First-principles data

Formula & System & Method & Remark & Result \\
\hline
substoichiometric antipolar Pbca ZrO$_{2}$ missing 3.12% of its oxygen atoms, with the vacancies uncompensated & coherent with the polar phase's (001) plane at 0% biaxial strain, in its own energetically preferred orientation, Zr$_{32}$O$_{62}$ simulation cell & r²SCAN+rVV10 & not checked against measurements & total energy difference with respect to the Pca2_1 ferroelectric film -16.0 meV per formula unit \\
fluorinated monoclinic HfO2(-111), with 18.3 F per nm² & ligand transfer F* + Htfac → tfac* + HF (tfac = trifluoroacetylacetonate), which hands tfac to a top Hf atom (originally bonded to 5 F and 3 O), 1.31 nm² cell & ωB97M-V//r²SCAN+rVV10 & not checked against measurements; includes a rearrangement after desorption; the starting site has a lower form; the surface is metastable, as it has a lower form & energy change on desorption of the gaseous product -0.75 eV \\